Computed values

* Mn2Co2IrPtGa2 (space group P-4m2, tetragonal): r²SCAN DOS at EF with SOC 0.34 per eV per atom
* Y4RuIr3 (space group P4/mmm, tetragonal): r²SCAN DOS at EF with SOC 0.34 per eV per atom, E_coh with spin-orbit coupling 5.91 eV atom⁻¹
* Zr2NiIr (space group Pmn21, orthorhombic): r²SCAN DOS at EF with SOC 0.86 per eV per atom, E_coh with spin-orbit coupling 6.26 eV atom⁻¹
* NiAuAl2 (space group P4/mmm, tetragonal): r²SCAN DOS at EF with SOC 0.23 per eV per atom
* Mg3PdPt12 (space group P4/mmm, tetragonal): r²SCAN DOS at EF with SOC 0.84 per eV per atom
* Nb2W6Mo3 (space group C2/m, monoclinic): r²SCAN DOS at EF with SOC 0.44 per eV per atom
* Pd6Cu2Sn (space group C2/m): r²SCAN DOS at EF with SOC 0.40 per eV per atom
* PuAsN (space group Cmcm, orthorhombic): r²SCAN DOS at EF with SOC 0.40 per eV per atom
* Bi-2223 (Sr2Ca2Bi2Cu3O10): r2SCAN+U DOS at EF with SOC 0.11 per eV per atom
* Pt8Al2Sb (space group C2/m): r²SCAN DOS at EF with SOC 0.49 per eV per atom
* Y4AuPTe2 (space group P2/m, monoclinic): r2SCAN+rVV10 DOS at EF with SOC 0.58 per eV per atom
* Ra3AlO5 (space group I4/mcm, tetragonal): r²SCAN DOS at EF with SOC 0.46 per eV per atom